Simulation summary

intermetallic Fe2CoNi (P4/mmm, no. 123) was studied in DFT (PBE), where its electronic density of states near the Fermi level (within about 0.2 eV) equals 1.221 states/eV per atom, its spin polarisation in the vicinity of the Fermi level equals -75.41 %, its largest on-site spin moment equals 2.760 μ_B, its orientationally averaged unscreened plasma frequency equals 6.047 eV, its in-plane Drude plasma frequency equals 6.077 eV and its ħω_p,c equals 5.987 eV. WC-type molybdenum mononitride (P-6m2, no. 187) was studied in revPBE, where its electronic density of states near the Fermi level (within about 0.2 eV) equals 0.538 states/eV per atom and its mean Fermi velocity ⟨vF⟩ equals 6.330 10⁵ m/s. Within PBE+D3(BJ), CuAlO2 (P4mm) (on the lattice of CuGaO2) is found to have an electronic density of states near the Fermi level (within about 0.2 eV) of 0.333 states/eV per atom and a mean Fermi velocity ⟨vF⟩ of 4.918 10⁵ m/s. Ge2SbGaTe5 (P3m1) was studied in DFT-LDA, where its electronic density of states near the Fermi level (within about 0.2 eV) equals 0.298 states/eV per atom.